Calculated properties

BiYBa in I4/mmm | r²SCAN+rVV10 | μ0M 0.11 T | Fermi-level spin polarization 55 %